Simulation summary

DFT (r2SCAN) predicts that β-phase Ga2O3 (C2/m) at a doping level of 3.2×10²¹ cm⁻³ (Se substituting for 5.56% of the O atoms) (neutral dopant superlattice, 3 Ga nearest neighbors, 1 of them tetrahedrally coordinated, lattice fixed at the undoped r2SCAN value, without SOC) (remark: not checked against measurements; the valence band edge is ill-defined) has a calculated band center of the second-lowest in-gap dopant band relative to E_VBM of 0.66 eV, a calculated E_min − E_VBM of the second-lowest impurity band in the gap of 0.44 eV, a calculated second-lowest in-gap impurity-band top, E − E_VBM of 0.87 eV, a filling of the second-lowest dopant-induced band in the gap of 100 %, a Se-projected weight of the second-lowest impurity band within the bandgap of 35 % and a selenium-neighbour weight of the 2nd-lowest impurity band in the gap of 11 %.